DFT results

According to DFT (PBEsol), RbKS in F-43m has a shear modulus (Hill average) of 8.44 GPa, a Young's modulus (Hill average) of 22.01 GPa, an elastic constant C11 of 33.39 GPa, an elastic constant C12 of 11.47 GPa and an elastic constant C44 of 7.07 GPa.
According to DFT (r2SCAN), ordered HfTe$_{0.75}$Se$_{0.25}$ in I4mm (remark: doubtful: it includes the strain energy of another functional's geometry) has a formation energy of -0.9 eV per atom.
At the r²SCAN-L level, KMnF2Cl2 in P4/mmm shows a calculated band gap of 0.0 eV.
According to DFT (PBEsol), La$_3$AuS$_6$ in P-1 (-2.4% (001) biaxial strain) (remark: without LO-TO splitting) has a highest zone-center phonon of 353 cm⁻¹.
According to DFT (PBEsol), Sc$_2$InAlN$_4$ in P3m1 (remark: without LO-TO splitting) has a highest zone-center phonon of 720 cm⁻¹.
According to PET-OMat-S (machine-learned potential), Mg$_2$Hg$_2$ZnSe$_5$ in R3m has a lowest optical phonon at the zone centre (negative if imaginary) of 19.93 cm⁻¹, a mean lattice thermal conductivity at 300 K of 1.791 W/(m K), a lattice thermal conductivity across the c axis at 300 K of 2.182 W/(m K), a lattice thermal conductivity along the c axis at 300 K of 1.009 W/(m K) and a mean lattice thermal conductivity at 300 K with a single isotope of each element of 1.817 W/(m K).
At the HISS level, Pt3In in P63/mmc shows a density of states within about 0.2 eV of the Fermi level of 0.664 states/eV per atom.
At the hybrid DFT (HSE06) level, RbK₂P in Fm3̄m, No. 225 shows a calculated smallest direct gap of 1.697 eV.
According to DFT (r2SCAN), Cs$_3$CuF$_6$ in P-1 has a largest spin moment on one atom of 1.224 μB.
According to DFT (PBEsol), YCu$_2$GeAs in I4mm has a calculated band gap of 0.0 eV.
At the revTPSS level, AlSnSeS in Ima2 (remark: doubtful: it includes the strain energy of another functional's geometry) shows a formation energy of -0.7 eV per atom.
At the DFT (r2SCAN) level, PdPt$_7$In$_4$ in P-1 shows a mean distance from Pt to its 12 nearest neighbours of 2.871 Å.
According to DFT (PBEsol), ScNb2Al in P4/mmm has a lowest optical phonon at the zone centre (negative if imaginary) of 157.7 cm⁻¹.
Experimentally, Zn2SiO4 (R-3) has a formation enthalpy of -1636.7 kJ/mol (298 K). At the SevenNet-0+D3(BJ) (machine-learned potential) level, zinc silicate in Cmc2$_1$ shows a formation energy of -1.9 eV per atom.
According to DFT (r2SCAN), In2GaP2Sb in I-4m2 (at 2 GPa) has a lowest optical phonon at the zone centre (negative if imaginary) of 42.92 cm⁻¹, a mean lattice thermal conductivity at 300 K of 11.86 W/(m K), a lattice thermal conductivity across the c axis at 300 K of 14.10 W/(m K) and a mean lattice thermal conductivity at 300 K with a single isotope of each element of 11.97 W/(m K).
At the DFT-LDA level, Y$_4$N$_3$ in I4/mmm shows a calculated band gap of 0.0 eV.
According to DFT-LDA, LaAlSeS in Pm (-0.8% biaxial strain in the (001) plane) has a calculated band gap of 0.2 eV.
At the vdW-DF-C09 level, Cd2HgZn3Se6 in P3m1 shows an electron effective mass of 0.05 electron masses.
According to DFT (r2SCAN), InGa$_5$P$_3$As$_3$ in P3m1 has a volume of 22 Å³ per atom.
At the DFT (r2SCAN) level, NaSr$_2$RbCl$_6$ in R3 shows a volume of 32 Å³ per atom.
According to GW (G0W0@HSE06), AgCNSe in Pnnm (in the AgCNS lattice) has a calculated smallest direct gap of 3.712 eV.
At the DFT (PBEsol) level, PdCu$_4$ in I4/m shows an elastic constant C33 of 212.6 GPa, an elastic constant C44 of 83.44 GPa, a Poisson's ratio (Hill average) of 0.361, a longitudinal speed of sound in a polycrystal of 4.985 km/s, a transverse speed of sound in a polycrystal of 2.323 km/s and an elastic Debye temperature of 339.9 K.
According to DFT-LDA, ordered Ge$_{0.5}$Sn$_{0.5}$ in Pmna has a volume of 27 Å³ per atom.
At the SCAN level, Ta$_4$Rh$_3$Au in I4/mmm (remark: doubtful: it includes the strain energy of another functional's geometry) shows an energy of mixing from TaRh and TaAu in the P4/mmm structure of -5.635 meV/atom.